LaF3 (0001), reaction La* + 3 F* + 2 Hdmae(g) → La vacancy + LaF(dmae)2(g) + 2 HF(g) (dmae = 2-dimethylaminoethoxide) at a top La atom (originally bonded to 9 F), 1.33 nm² slab cell; ωB97M-V//r2SCAN+rVV10 (remark: r2SCAN+rVV10 missed its lab check on which materials etch); overall energy of reaction per atom etched: 6.72 eV
amorphous In-Ga-O with In:Ga = 2:1, O atom (bonded to 3 In and 1 Ga at 2.07 to 2.26 Å), quenched sample no. 5, free of defects; LAK on r2SCAN geometries (remark: such values missed their lab check; a learned potential made the glass); C_Q (e²qQ/h) of ¹⁷O: 2.51 MHz
gas-phase dissociative electron attachment e⁻ + Co(NH2)(iPr-amd) → Co(iPr-amd)⁻ + NH2, iPr-amd: N,N'-diisopropylacetamidinato; r2SCAN-D4//ωB97X-D3(BJ) (remark: not checked against measurements; a ground state's spin is unsure); thermochemical reaction threshold ΔE(0 K): 2.98 eV
amorphous multicomponent oxide with In, Ga and Zn cations in a mole ratio of 4:2:3, Zn atom (neighbours O at 1.89, 1.95, 2.03 and 2.06 Å; nearest metal Zn at 2.67 Å; 4.77 Å from the defect) at an O vacancy holding one H (charge 0; as H on metal; the missing O was bonded to 2 In and 1 Zn; nearest metals Zn at 1.8 Å, In at 1.8 Å, In at 3.3 Å, Ga at 3.5 Å and In at 3.5 Å); HSE06 on r2SCAN geometries (remark: a learned potential made the glass; it may ionize in a larger cell; this form is never the stable one in HSE06); l = 0 component of the spin population in the atom's PAW augmentation sphere: 0.000 electrons; p-electron spin moment of the atom within its PAW sphere: 0.002 electrons; atomic d spin population ρd within the PAW radius: 0.011 electrons
aluminium nitride, yttrium–hafnium complex (Y_Al–Hf_Al), charge 0, spin 1/2, about C1 symmetry, nucleus: N with 2 Al at 1.82 to 1.84 Å, 1 Hf at 2.02 Å and 1 Y at 2.19 Å, 2.02 Å from the atom with the most spin; r2SCAN on HSE06 geometries; ¹⁴N nuclear quadrupole coupling constant: 0.95 MHz; site spin magnetisation (Voronoi-cell integration): 0.055 electrons
S at the Σ5 (310)[001] symmetric tilt grain boundary in bcc W, interstitial, 3.15 solute atoms per nm²; DFT-r2SCAN (remark: the solute changed the boundary's structure); nearest-neighbour S–W spacing (minimum): 2.41 Å; net atomic charge of the S solute from Bader analysis: -1.46 e; grain boundary expansion relative to the clean boundary, measured along the boundary normal: 0.23 Å
hydroxylated (0001) surface of α-Al2O3 with a bridging OH density of 15.3 nm⁻², C atom (in a molecule with no bond to the surface; bonded to 2 H and 2 C) of intact adsorbed EtCOOH, adsorbed at an areal density of 0.73/nm²; r2SCAN ΔSCF on r2SCAN+rVV10 geometries; binding energy Eb of the carbon 1s level with respect to the vacuum level of the surface without adsorbates (calibrated to one measured line): 290.32 eV
reaction TiCp(NH)Cl3* + H* → TiCp(NH)Cl2* + HCl* on N/Ti-terminated TiN(100); harmonic transition-state theory on rev-vdW-DF2 (remark: this method missed its lab check on barriers; a reactant or product has no intact minimum); log10 of the forward reaction rate per site in s⁻¹ at unit coverages and 200 °C: -5.0; log10 of the forward reaction rate per site in s⁻¹ at unit coverages and 300 °C: -1.8; log10 of the forward reaction rate per site in s⁻¹ at unit coverages and 400 °C: 0.4
Ni2Al3 [P-3m1, #164], silicon diffusion by exchange with a vacancy, substituting for Ni, as a complex with a vacant Ni site; RPBE on r2SCAN geometries (remark: not checked against measurements; the whole cell distorts, so it may depend on the cell's size; an upper bound; activation energies built on it missed their lab check); migration barrier in all three dimensions: 2.57 eV; energy of the highest solute–vacancy exchange transition state above the lowest-energy solute–vacancy pair: 1.41 eV
zinc-blende GaAs [F-43m], Si on Ga's site next to a vacancy of Ga, charge -1, spin 1/2, about C1 symmetry, nucleus: As with 3 Ga at 2.45 Å, with the most spin; PBEsol on HSE06 geometries (remark: rough, as it's sensitive to the k-mesh); ⁷⁵As nuclear quadrupole coupling constant: 33.3 MHz
copper dialuminide [I4/mcm, #140], lanthanum diffusion by exchange with a vacancy, substituting for Al, as a complex with a vacant Al site; RPBE on r2SCAN geometries (remark: not checked against measurements; an upper bound; activation energies built on it missed their lab check); migration barrier within the (110) plane: 2.00 eV; upper-bound activation energy for migration in three dimensions: 2.16 eV; energy of the highest solute–vacancy exchange transition state above the lowest-energy solute–vacancy pair: 1.67 eV
SnF4 (001), reaction Sn(OCH3)* + F* + Si(CH3)3(OCH3)(g) → Sn(OCH3)2* + SiF(CH3)3(g) at a top Sn atom (originally bonded to 6 F), 1.65 nm² slab cell; HSE06-D3(BJ)//r2SCAN+rVV10 (remark: not checked against measurements); ΔE of ligand uptake: -0.31 eV